Compound & Symmetry & Case & Theory & Remark & Result \\
\hline
ScSeCl & No. 59 & freestanding sheet, 1-layer-thick film & r2SCAN+D3(BJ) & - & formation enthalpy -2.16 eV atom⁻¹ \\
La2Cu2O5 & No. 55 & (100)-oriented surface, slab thickness = 10.8 Å & HSE06 & - & WF 3.60 eV \\
LaPt2Zn2 & No. 10 & magnesium incorporated on the zinc sublattice (MgZn), substitution level 1/12 & r2SCAN & - & density of states N(E) averaged over approximately E_F ± 0.4 eV 0.453 states/eV per atom \\
Tl2PdClBr3 & No. 38 & (010)-oriented surface, slab thickness = 20.2 Å & r2SCAN & - & surface energy per unit area 0.19 J/m^2 \\
Zr3S3Se2Te & No. 156 & tantalum incorporated on the zirconium sublattice (TaZr) (next to 6 S), substitution level 1/12 & TM & - & density of states N(E) averaged over approximately E_F ± 0.4 eV 0.325 states/eV per atom \\
β-Al2TiO5 & Cmcm & Ni substituting for Al, 8.33% Ni & DD-RSH-CAM & doubtful: the result may owe much to the strain of another method's geometry & calculated largest E_g near the Fermi energy 3.728 eV; calculated energy separation between the highest filled and lowest empty states 2.633 eV; maximum local spin moment 1.487 μB \\
Y3ScO6 & No. 148 & nickel incorporated on the scandium sublattice (NiSc) (site 1 of 2), substitution level 1/4 & DD-r2SCANH & - & calculated energy separation between the highest filled and lowest empty states 0.000 eV; net spin magnetization integrated over the cell 1 μB; maximum local spin moment 1.409 μB \\
ZrRhCuSi2 & No. 119 & (100)-oriented surface, slab thickness = 5.6 Å & HISS & doubtful: it includes the strain energy of another functional's geometry & surface energy per unit area 2.41 J/m^2 \\
thortveitite-type Sc2Ge2O7 & - & (110)-oriented surface, slab thickness = 15.4 Å & LDA & - & calculated band-gap energy 4.04 eV \\
Sc3Rh & No. 62 & - & PET-OMAD-S (machine-learned potential) & - & mean atomic volume 20.7 Å³ per atom \\
SrPbTe2 & No. 162 & - & LDA (VWN) & doubtful: it includes the strain energy of another functional's geometry & alloy formation enthalpy from the P63/mmc parent compounds SrTe and PbTe 0.395 meV atom⁻¹ \\
La2PdO2 & No. 139 & (100)-oriented surface, slab thickness = 3.9 Å & PBEsol & - & calculated direct band gap 1.448 eV \\
Zr2Co3Al & No. 194 & (10-10)-oriented surface, slab thickness = 13.1 Å & PBEsol & - & surface energy per unit area 2.55 J/m^2 \\
MoRu2Al & No. 123 & - & PBEsol & - & mean atomic volume 13.7 Å³ per atom \\
KLiPdCl6 & No. 149 & (11-20)-oriented surface, slab thickness = 9.4 Å & PBEsol & - & calculated band-gap energy 0.48 eV \\
V2Al3 & No. 213 & (001)-oriented surface, slab thickness = 8.3 Å & HSEsol & doubtful: it includes the strain energy of another functional's geometry & surface energy per unit area 1.93 J/m^2 \\
MoCuRu3Ni3 & Pmm2 & - & r2SCAN & - & formation enthalpy 0.12 eV atom⁻¹ \\
CuMnNiGeO6 & R3 & - & r2SCAN & not the ground state & formation enthalpy -1.53 eV atom⁻¹ \\
beta-NbPt3 & - & cadmium incorporated on the niobium sublattice (CdNb) (site 2 of 2), substitution level 1/8 & r2SCAN & - & density of states N(E) averaged over approximately E_F ± 0.4 eV 0.536 states/eV per atom \\
ordered Ta0.25Nb0.75AsSe & No. 5 & - & PET-OMat-S (machine-learned potential) & - & Voigt–Reuss–Hill shear modulus 52.71 GPa; Young's modulus E in the Hill approximation 135.3 GPa; highest phonon frequency at q = 0 for the cell used in the calculation 292.5 1/cm; ν_H 0.284; longitudinal wave velocity of the polycrystalline aggregate 4.731 km s⁻¹; transverse sound velocity v_t of the polycrystalline aggregate 2.600 km s⁻¹ \\
RuCoCu2 & P4/mmm & - & PET-OMat-S (machine-learned potential) & - & min. optical phonon freq. at Γ (imag. as negative) 104.0 1/cm \\
Pt5Sn & No. 65 & neutral missing platinum atom (VPt) (site 1 of 3), 36-atom supercell, Sn-rich conditions & TM & doubtful: it includes the strain energy of another functional's geometry & ΔE_f 0.32 eV \\
NbAu4Ag & P4/mmm & (110) surface, 6.1 Å film & HSE06 & - & calculated band-gap energy 0.00 eV \\
SiAs & - & neutral Si vacancy (site 3 of 3) in a sheet, 36-atom cell & WC & - & IP 5.10 eV \\
YSc2Ir3 & No. 123 & (110)-oriented surface, slab thickness = 4.6 Å & MGGAC & doubtful & WF 3.85 eV \\
InGa5P2As4 & No. 8 & neutral missing gallium atom (VGa) (site 4 of 5), 36-atom cell, chemical potentials of the pure elements & r2SCAN+D3(BJ) & doubtful: it includes the strain energy of another functional's geometry & ΔE_f 3.91 eV \\
VNiGe & No. 11 & (001)-oriented surface, slab thickness = 13.4 Å & LDA & doubtful: it includes the strain energy of another functional's geometry & surface energy per unit area 2.57 J/m^2 \\
NaO2Br & No. 14 & (010)-oriented surface, slab thickness = 17.0 Å & r2SCAN+SOC & - & electron affinity (EA) 2.21 eV \\
La2Ni2GeAs & P-6m2 & In substituting for Ge, 1 in 4 & MS-PBEl & - & density of states N(E) averaged over approximately E_F ± 0.4 eV 0.715 states/eV per atom \\
LaPdGaN & No. 129 & neutral gallium-on-palladium antisite defect (GaPd), 32 atoms per supercell & r2SCAN & - & density of states N(E) averaged over approximately E_F ± 0.4 eV 0.317 states/eV per atom \\
Sr2Ni2S5O & No. 38 & - & LDA & doubtful: it includes the strain energy of another functional's geometry & formation enthalpy -1.13 eV atom⁻¹ \\
Ca2VO3 & No. 71 & nitrogen incorporated on the oxygen sublattice (N_O) (site 1 of 2), substitution level 1/24 & r2SCAN+D3(BJ)-ATM & - & net spin magnetization integrated over the cell 1 μB; maximum local spin moment 2.331 μB \\